{"formula": "KMgH2F (112) surface", "sg": "P4/mmm", "xc": "r2SCAN+rVV10", "surface energy γ [J m⁻²]": 0.71}